Simulation summary

We ran r2SCAN on Y<sub>5</sub>IrCu<sub>4</sub> (P4/mmm, #123) and found that its interband ε2 (3 eV) is 7.3 and its interband ε2 (5 eV) is 9.5.
We ran r²SCAN+rVV10 on BaAu<sub>2</sub>Bi<sub>2</sub> (P4/nmm, #129) and found that its interband ε2 (0.5 eV) is 22, its interband ε2 (0.75 eV) is 21, its interband ε2 (1 eV) is 19, its interband ε2 (1.25 eV) is 19, its interband ε2 (1.5 eV) is 19 and its interband ε2 (2 eV) is 19.
We ran r2SCAN on Ti<sub>3</sub>Ni<sub>2</sub>RhGa<sub>3</sub> (P-62m, #189) and found that its interband ε2 (0.5 eV) is 29, its interband ε2 (0.75 eV) is 28, its interband ε2 (1 eV) is 30, its interband ε2 (1.25 eV) is 23, its interband ε2 (1.5 eV) is 25 and its interband ε2 (2 eV) is 31.
When Ca<sub>4</sub>LaGa<sub>5</sub> (P4/mmm, #123) is calculated with r2SCAN, the interband ε2 (3 eV) is 9.3 and the interband ε2 (5 eV) is 3.8.
When Ta<sub>2</sub>RhC (R-3m, #166) is calculated with r2SCAN, the interband ε2 (0.5 eV) is 68, the interband ε2 (0.75 eV) is 62, the interband ε2 (1 eV) is 51, the interband ε2 (1.25 eV) is 26, the interband ε2 (1.5 eV) is 21 and the interband ε2 (2 eV) is 23.
We ran r2SCAN on Sr<sub>2</sub>Ag<sub>4</sub>SbAs<sub>3</sub> (P-4m2, #115) and found that its interband ε2 (0.5 eV) is 41, its interband ε2 (0.75 eV) is 18, its interband ε2 (1 eV) is 9.2, its interband ε2 (1.25 eV) is 7.1, its interband ε2 (1.5 eV) is 5.4 and its interband ε2 (2 eV) is 5.7.
We ran r2SCAN on La<sub>2</sub>Zn<sub>3</sub>Ga<sub>4</sub>Al (P-4m2, #115) and found that its interband ε2 (3 eV) is 20 and its interband ε2 (5 eV) is 8.4.
When ThSb<sub>2</sub> (P4/nmm, #129) is calculated with r²SCAN+rVV10, the interband ε2 (0.5 eV) is 26, the interband ε2 (0.75 eV) is 19, the interband ε2 (1 eV) is 21, the interband ε2 (1.25 eV) is 17, the interband ε2 (1.5 eV) is 10 and the interband ε2 (2 eV) is 12.
We ran r2SCAN on SrAg<sub>2</sub>Al<sub>2</sub> (P4/nmm, #129) and found that its interband ε2 (3 eV) is 4.4 and its interband ε2 (5 eV) is 4.2.
When LaGdO<sub>2</sub> (R-3m, #166) is calculated with r2SCAN, the interband ε2 (3 eV) is 2.9 and the interband ε2 (5 eV) is 1.1.
When HfNbGeC (P-3m1, #164) is calculated with r2SCAN, the interband ε2 (0.5 eV) is 57, the interband ε2 (0.75 eV) is 46, the interband ε2 (1 eV) is 37, the interband ε2 (1.25 eV) is 23, the interband ε2 (1.5 eV) is 21 and the interband ε2 (2 eV) is 19.
When TaNbCrRu (F-43m, #216) is calculated with r2SCAN, the interband ε2 (0.5 eV) is 25, the interband ε2 (0.75 eV) is 53, the interband ε2 (1 eV) is 31, the interband ε2 (1.25 eV) is 40, the interband ε2 (1.5 eV) is 51 and the interband ε2 (2 eV) is 46.
We ran r2SCAN on HfMnSi (P-62m, #189) and found that its interband ε2 (0.5 eV) is 51, its interband ε2 (0.75 eV) is 36, its interband ε2 (1 eV) is 35, its interband ε2 (1.25 eV) is 26, its interband ε2 (1.5 eV) is 25 and its interband ε2 (2 eV) is 22.
When CaLaMg2Ag4 (R-3m) is calculated with r2SCAN, the interband ε2 (0.5 eV) is 134, the interband ε2 (0.75 eV) is 57, the interband ε2 (1 eV) is 26, the interband ε2 (1.25 eV) is 19, the interband ε2 (1.5 eV) is 17 and the interband ε2 (2 eV) is 9.6.
We ran r2SCAN on Pd<sub>4</sub>Pt<sub>3</sub> (C2/m, #12) and found that its interband ε2 (0.5 eV) is 190, its interband ε2 (0.75 eV) is 89, its interband ε2 (1 eV) is 59, its interband ε2 (1.25 eV) is 41, its interband ε2 (1.5 eV) is 33 and its interband ε2 (2 eV) is 21.
When BaAg<sub>5</sub> (P6/mmm, #191) is calculated with r2SCAN, the interband ε2 (0.5 eV) is 60, the interband ε2 (0.75 eV) is 40, the interband ε2 (1 eV) is 21, the interband ε2 (1.25 eV) is 15, the interband ε2 (1.5 eV) is 13 and the interband ε2 (2 eV) is 7.4.